First-principles data

1. isolated Ir(ads) at step B (triangular microfacet) of Ru(0001): DFT (PBEsol) (remark: the same calculation in r2SCAN+rVV10 missed its lab check on barriers) energy barrier for adatom hops across the upper terrace 0.622 eV, barrier to adatom hopping along the ascending step edge, on the lower terrace side 0.838 eV, barrier for adatom descent by rolling over the step edge, from the upper-edge site 0.475 eV, ES barrier for descent by hopping, E$_{saddle}$(step) − E$_{saddle}$(terrace) 0.068 eV, step-descent barrier by exchange, from the upper step edge 0.586 eV, saddle-point energy for step descent by exchange relative to the terrace-diffusion saddle point 0.179 eV